PBEsol run on magnesium zinc mercury telluride (MgZn₂HgTe₄) in I4̄, No. 82 finished: Debye temperature from elastic wave velocities = 183.5 K
r²SCAN run on lithium platinum fluoride (Li₂PtF₆) in P4₂/mnm, No. 136, neutral fluorine vacancy (site 1 of 2), 36 atoms per supercell finished: net μ_spin per cell = 1 μ_B, maximum spin magnetic moment on a single atom = 0.499 μ_B
PBEsol run on vanadium germanide (V₁₀Ge₇) in P3̄1m, No. 162 finished: B0 = 185 GPa
MACE-MPA-0 (machine-learned potential) run on AgAuLiPO₄ in I4̄, No. 82 finished: ω_max(Γ) of the simulation cell = 890.2 cm⁻¹
SCAN0 run on Cs2NbSBr5 in I4mm, neutral Br vacancy (site 1 of 2), 36-atom cell (remark: doubtful) finished: calculated maximum bandgap in the neighbourhood of the Fermi energy = 1.659 eV, calculated E_LUMO − E_HOMO = 1.659 eV
HSE06 run on TaRh2 in Cmmm finished: calculated band gap Eg = 0.00 eV
PBEsol run on hafnium titanium nitride (Hf₂TiN₃) in P2₁/m, No. 11, (100)-oriented surface, t_film = 10.8 Å finished: E_vac − EF = 3.97 eV
HISS+SOC run on ScZrIn, (100) film, about 8 Å thick, with Tl for the outermost In finished: DOS near EF (about ±0.2 eV) = 0.621 states/eV per atom